Calculated properties

r2SCAN+rVV10 gives Nb2 O5 Sn1 (space group #47) a net magnetic moment μ of 0.00 μB/atom. r2SCAN+rVV10 predicts that Ag1 Ba2 Sb1 (space group #225) has a shear modulus μ of 20 GPa and a Young's modulus of elasticity of 49 GPa. r2SCAN gives Ca3 Cu4 Ti3 (space group #123) an average volume per atom of 20.1 Å3/atom. r2SCAN gives Hf2 Mn1 N5 Ta1 (space group #1) a ρ of 9.68 g/cm^3, a decomposition energy (negative if stable) of 21 meV per atom and a cohesive energy of 6.75 eV/atom. r2SCAN+U gives Co1 La2 O6 Sr1 (space group #10) a formation energy of -2.80 eV/atom. r2SCAN predicts that Fe2 Hf1 Pt5 (space group #139) has a maximum local magnetic moment of 3.37 μB, a μ_0M of 0.74 T, a Fermi-level spin polarization magnitude of 26 % and an energy of the lowest non-ferromagnetic order relative to the ferromagnetic state of 11 meV per magnetic atom. r2SCAN predicts that Co2 Si1 Zr1 (space group #225) has a ρ of 7.44 g/cm^3, a decomposition energy (negative if stable) of 93 meV per atom, a cohesive energy of 5.49 eV/atom and a density of states at the Fermi level of 0.18 per eV per atom. r2SCAN gives GaHfTaN4 (space group P41) a formation energy of -1.20 eV/atom. r2SCAN gives Be4 Ni1 O5 (space group #31) a shear modulus μ of 136 GPa and a Young's modulus of elasticity of 338 GPa. r2SCAN predicts that Mn2TlAs2 (space group I4/mmm) has a formation energy of -0.30 eV/atom. a photovoltaic cell's simulation (drift-diffusion, with HSE06's gap and AMSET on r2SCAN's bands) predicts that As1 F1 Mg1 Sr1 (space group #129) (light: 450, lifetime: 1, gap: HSE06, bands: semilocal) has a PCE under a 450 nm laser of 23.4 %, an open-circuit photovoltage under laser excitation at 450 nm of 1.52 V, a zero-bias spectral responsivity (SR) at a laser wavelength of 450 nm of 217 mA/W and a fill factor under 450 nm laser illumination of 71 %. GW (G0W0 from r2SCAN) predicts that Li1 P1 Sr1 (space group #194) (start: r²SCAN) has a calculated VBM–CBM gap of 2.54 eV.